Calculated properties

compound & symmetry & theory & result \\
\hline
Mg$_{6}$AgGa$_{3}$ & #11 & DFT (r2SCAN) & mean Bader charge (Mg) 1.43 e; mean Bader charge (Ag) -2.18 e; mean Bader charge (Ga) -2.13 e \\
BiCu$_{2}$O$_{2}$(PO$_{4}$) & #62 & r2SCAN+U & mean Bader charge (Bi) 1.99 e; mean Bader charge (Cu) 1.26 e; mean Bader charge (P) 3.86 e; mean Bader charge (O) -1.40 e \\
RbCuCdSe$_{2}$ & #67 & r2SCAN+rVV10 & mean Bader charge (Rb) 0.82 e; mean Bader charge (Cu) 0.25 e; mean Bader charge (Cd) 0.74 e; mean Bader charge (Se) -0.91 e \\
Na$_{2}$ZrTeSe$_{2}$ & #12 & r2SCAN+rVV10 & mean Bader charge (Na) 0.85 e; mean Bader charge (Zr) 2.02 e; mean Bader charge (Te) -1.23 e; mean Bader charge (Se) -1.25 e \\